First-principles data

Zr3Co2Zn (P4/mmm) by r2SCAN → mean net atomic charge of Zr from Bader analysis 1.26 e, mean net atomic charge of Co from Bader analysis -1.35 e, mean net atomic charge of Zn from Bader analysis -1.10 e
Ti2Pt9Ga (P4/mmm) by r2SCAN → mean net atomic charge of Ti from Bader analysis 1.71 e, mean net atomic charge of Pt from Bader analysis -0.48 e, mean net atomic charge of Ga from Bader analysis 0.95 e
V2CrRu (Fm-3m) by r2SCAN → mean net atomic charge of V from Bader analysis 0.86 e, mean net atomic charge of Cr from Bader analysis -0.02 e, mean net atomic charge of Ru from Bader analysis -1.70 e
ZrCu3Si2 (C2/m) by r2SCAN → mean net atomic charge of Zr from Bader analysis 1.60 e, mean net atomic charge of Cu from Bader analysis -0.22 e, mean net atomic charge of Si from Bader analysis -0.47 e
In3VO6 (R-3) by r²SCAN+U → mean net atomic charge of In from Bader analysis 1.96 e, mean net atomic charge of V from Bader analysis 1.97 e, mean net atomic charge of O from Bader analysis -1.31 e
RbSnSeS2 (P-1) by r²SCAN+rVV10 → mean net atomic charge of Rb from Bader analysis 0.83 e, mean net atomic charge of Sn from Bader analysis 1.58 e, mean net atomic charge of Se from Bader analysis -0.45 e, mean net atomic charge of S from Bader analysis -0.98 e
BaP (P-62m) by r²SCAN+rVV10 → mean net atomic charge of Ba from Bader analysis 1.30 e, mean net atomic charge of P from Bader analysis -1.30 e
Sc2TiIr3 (P4/mmm) by r2SCAN → mean net atomic charge of Sc from Bader analysis 1.62 e, mean net atomic charge of Ti from Bader analysis 1.61 e, mean net atomic charge of Ir from Bader analysis -1.62 e